Computed values

- (0001) surface of β-Si3N4 bearing 6.0 NH2 and 6.0 NH per square nanometer, band of the bend of CH bonded to two C and Ru (mixed with the skeletal bend at CH bonded to two C and Ru; the 4th highest in wavenumber of 4 such; 6 modes per cell) at the reacting site after the step N-H* + Ru(EtCp)(dmpd) → N-Ru(EtCp)* + Hdmpd (dmpd = 2,4-dimethylpentadienyl), 1.5 nm² surface cell: rev-vdW-DF2 (remark: not checked against measurements; the product may have lower forms) infrared intensity per cell for polarization perpendicular to the surface 31 km/mol